1. zinc metastannate (space group C2/m): DFT (PBE) volume 12.8 Å3/atom